Computed values

Q: What does r2SCAN meta-GGA give for the point defect Hᵢ in 3C-gallium(III) phosphide (charge +1) (remark: rough, as an atom is too loosely held to be harmonic)?
A: The spring constant for stretching between hydrogen and the closest phosphorus atom is 17.8 eV/Å², the spring constant for stretching between hydrogen and the closest gallium atom is 0.8 eV/Å², the radial force constant k_r between H and each of the 2nd to 4th closest neighbouring Ga atoms is 0.2 eV/Å² and the H–P stretching force constant for the 2nd to 3rd nearest P atoms is 0.5 eV/Å².